First-principles data

[PBE0-D3(BJ)/SMD//B3LYP-D4 with no outer waters and a literature proton hydration energy] ionization of [Cr(HO2)(H2O)5]²⁺ in water to H⁺ and the conjugate base [Cr(HO2)(OH)(H2O)4]⁺, ligand, in any protonation state: peroxide (remark: the same calculation in ωB97M-V/SMD missed its lab check; the method's mean absolute error on like measurements is 4.1 log units): pKa value at 25 °C = 2.0
[ωB97M-V/SMD//B3LYP-D4 with no outer waters and a literature proton hydration energy] dissociation of [SbCl(OH)5]⁻ into [SbOCl(OH)4]²⁻ and H⁺ in water (remark: this method missed its lab check; the method's mean absolute error on like measurements is 4.1 log units): pKa value at 25 °C = 19.2, Δ_rG° at 25 °C = 109.7 kJ mol⁻¹
[ωB97M-V/C-PCM//B3LYP-D4 with no outer waters and a literature proton hydration energy] ionization of [CrCl(H2O)5]²⁺ in water to H⁺ and the conjugate base [CrCl(OH)(H2O)4]⁺ (remark: the same calculation in ωB97M-V/SMD missed its lab check): pKa value at 25 °C = -7.4
[r2SCAN-D4/SMD//B3LYP-D4 with 12 explicit outer waters] dissociation of [WO(OH)4(H2O)]⁻ into [WO(OH)5]²⁻ and H⁺ in water (remark: the same calculation in ωB97M-V/SMD missed its lab check; the method's mean absolute error on like measurements is 2.6 log units): pKa value at 25 °C = 9.4
[ωB97M-V/SMD//B3LYP-D4 with no outer waters and a literature proton hydration energy] dissociation of C2H3O3⁻ into H⁺ and C2H2O3²⁻ in water, ligand, in any protonation state: glycolate (remark: this method missed its lab check; the method's mean absolute error on like measurements is 3.0 log units): pKa value at 25 °C = 25.5, Δ_rG° at 25 °C = 145.6 kJ mol⁻¹
[ωB97M-V/SMD//B3LYP-D4 with no outer waters and a literature proton hydration energy] aqueous equilibrium [FeF3(H2O)2]⁻ ⇌ [FeF3(OH)]²⁻ + H2O + H⁺ (remark: this method missed its lab check; the method's mean absolute error on like measurements is 4.1 log units): pKa value at 25 °C = 12.8, Δ_rG° at 25 °C = 73.0 kJ mol⁻¹
[r2SCAN-D4/SMD//B3LYP-D4 with 12 explicit outer waters] the aqueous equilibrium [Fe(C6H5N3)(H2O)5]²⁺ ⇌ [Fe(C6H4N3)(H2O)5]⁺ + H⁺, ligand, in any protonation state: benzotriazole (remark: the same calculation in ωB97M-V/SMD missed its lab check; the method's mean absolute error on like measurements is 2.6 log units): pKa value at 25 °C = 2.1
[ωB97M-V/SMD//B3LYP-D4 with no outer waters and a literature proton hydration energy] reaction of [Cu(C2H6O7P2)(H2O)3] with H2O in water to give [Cu(C2H5O7P2)(H2O)4]⁻ and H⁺, ligand, in any protonation state: 1-hydroxyethane-1,1-diphosphonate (remark: this method missed its lab check; the method's mean absolute error on like measurements is 4.1 log units): pKa value at 25 °C = 7.6, Δ_rG° at 25 °C = 43.3 kJ mol⁻¹
[ωB97M-V/SMD//B3LYP-D4 with 12 explicit outer waters plus a DLPNO-CCSD(T) correction found without them] dissociation of C3H5O3⁻ into H⁺ and C3H4O3²⁻ in water, ligand, in any protonation state: L-lactate (remark: the method's mean absolute error on like measurements is 1.0 log units): pKa value at 25 °C = 17.0
[r2SCAN-D4/SMD//B3LYP-D4 with no outer waters and a literature proton hydration energy] the aqueous equilibrium [Al(OH)3(H2O)2] ⇌ [Al(OH)4]⁻ + H2O + H⁺ (remark: the same calculation in ωB97M-V/SMD missed its lab check; the method's mean absolute error on like measurements is 4.0 log units): pKa value at 25 °C = 2.7
[ωB97M-V/SMD//B3LYP-D4 with 12 explicit outer waters] the aqueous equilibrium [Te(OH)6] ⇌ [TeO(OH)5]⁻ + H⁺ (remark: this method missed its lab check; the method's mean absolute error on like measurements is 1.6 log units): pKa value at 25 °C = 6.3, Δ_rG° at 25 °C = 36.2 kJ mol⁻¹
[LC-ωPBE-D3(BJ)/SMD//B3LYP-D4 with no outer waters and a literature proton hydration energy] ionization of [In(CH3N5)(OH)(H2O)4]²⁺ in water to H⁺ and the conjugate base [In(CH3N5)(OH)2(H2O)3]⁺, ligand, in any protonation state: 5-aminotetrazolate (remark: the same calculation in ωB97M-V/SMD missed its lab check; the method's mean absolute error on like measurements is 4.1 log units): pKa value at 25 °C = 5.7
[ωB97M-V/SMD//B3LYP-D4 with 12 explicit outer waters plus a DLPNO-CCSD(T) correction found without them] ionic dissociation of H2S in liquid H2O yielding HS⁻ + H⁺, ligand, in any protonation state: sulfide (remark: the method's mean absolute error on like measurements is 1.0 log units): pKa value at 25 °C = 6.4
[ωB97M-V/SMD//B3LYP-D4 with 12 explicit outer waters] the aqueous equilibrium [VO2Cl2]⁻ + H2O ⇌ [VO2Cl2(OH)]²⁻ + H⁺ (remark: this method missed its lab check; the method's mean absolute error on like measurements is 1.6 log units): pKa value at 25 °C = 5.6, Δ_rG° at 25 °C = 32.0 kJ mol⁻¹
[r2SCAN-D4/SMD//B3LYP-D4 with no outer waters and a literature proton hydration energy] [Ru(C3H4N2)(H2O)5]³⁺(aq) ⇌ [Ru(C3H4N2)(OH)(H2O)4]²⁺(aq) + H⁺(aq), ligand, in any protonation state: imidazole (remark: the same calculation in ωB97M-V/SMD missed its lab check; the method's mean absolute error on like measurements is 4.0 log units): pKa value at 25 °C = -7.2
[ωB97M-V/C-PCM//B3LYP-D4 with no outer waters and a literature proton hydration energy] [Ga(C2H7NO)(H2O)4]³⁺(aq) ⇌ [Ga(C2H7NO)(OH)(H2O)3]²⁺(aq) + H⁺(aq), ligand, in any protonation state: ethanolamine (remark: the same calculation in ωB97M-V/SMD missed its lab check): pKa value at 25 °C = -10.3
[LC-ωPBE-D3(BJ)/SMD//B3LYP-D4 with no outer waters and a literature proton hydration energy] aqueous equilibrium HI ⇌ I⁻ + H⁺ (remark: the same calculation in ωB97M-V/SMD missed its lab check; the method's mean absolute error on like measurements is 3.8 log units): pKa value at 25 °C = -6.3
[ωB97M-V/C-PCM//B3LYP-D4 with no outer waters and a literature proton hydration energy] dissociation of [Ni(C2H5O7P2)(H2O)4]⁻ into [Ni(C2H4O7P2)(H2O)4]²⁻ and H⁺ in water, ligand, in any protonation state: 1-hydroxyethane-1,1-diphosphonate (remark: the same calculation in ωB97M-V/SMD missed its lab check): pKa value at 25 °C = 12.8
[PBE0-D3(BJ)/SMD//B3LYP-D4 with 12 explicit outer waters] deprotonation of [NbO(H2PO4)(OH)2(H2O)2] in water to give [NbO(HPO4)(OH)2(H2O)]⁻, H2O and H⁺, ligand, in any protonation state: phosphate (remark: the same calculation in ωB97M-V/SMD missed its lab check; the method's mean absolute error on like measurements is 2.2 log units): pKa value at 25 °C = 3.4
[DLPNO-CCSD(T)/CBS//B3LYP-D4 plus ωB97M-V/SMD solvation with no outer waters and a literature proton hydration energy] the aqueous equilibrium [B(OH)3] + H2O ⇌ [B(OH)4]⁻ + H⁺ (remark: the same calculation in ωB97M-V/SMD missed its lab check; the method's mean absolute error on like measurements is 4.4 log units): pKa value at 25 °C = 15.1
[ωB97M-V/C-PCM//B3LYP-D4 with no outer waters and a literature proton hydration energy] deprotonation of C5H12NO2S⁺ to C5H11NO2S and H⁺ in aqueous solution, ligand, in any protonation state: L-methioninate (remark: the same calculation in ωB97M-V/SMD missed its lab check): pKa value at 25 °C = 1.7
[PBE0-D3(BJ)/SMD//B3LYP-D4 with 12 explicit outer waters] the aqueous equilibrium [Co(C2H6O7P2)(H2O)4] ⇌ [Co(C2H5O7P2)(H2O)4]⁻ + H⁺, ligand, in any protonation state: 1-hydroxyethane-1,1-diphosphonate (remark: the same calculation in ωB97M-V/SMD missed its lab check; the method's mean absolute error on like measurements is 2.2 log units): pKa value at 25 °C = 3.7
[PBE0-D3(BJ)/SMD//B3LYP-D4 with no outer waters and a literature proton hydration energy] ionization of [Fe(C2H3O2)(H2O)5]²⁺ in water to H⁺ and the conjugate base [Fe(C2H3O2)(OH)(H2O)4]⁺, ligand, in any protonation state: acetate (remark: the same calculation in ωB97M-V/SMD missed its lab check; the method's mean absolute error on like measurements is 4.1 log units): pKa value at 25 °C = -0.6
[ωB97M-V/SMD//B3LYP-D4 with 12 explicit outer waters] ionic dissociation of HCN in liquid H2O yielding CN⁻ + H⁺, ligand, in any protonation state: cyanide (remark: the method's mean absolute error on like measurements is 1.1 log units): pKa value at 25 °C = 6.1, Δ_rG° at 25 °C = 34.9 kJ mol⁻¹